formula  theory  remark  result
monoclinic Pd7Se2(100) on trigonal La2O2S(0001)  r2SCAN+rVV10  this method failed a lab check: work of separation  work of separation W_sep 1.27 J/m²
fcc Au(111)/cubic CsBr(110) interface  r2SCAN+rVV10 with HSE06 band edges  this method failed a lab check: a barrier's change between two metals on one substrate  electron Schottky barrier 3.40 eV; hole Schottky barrier 2.16 eV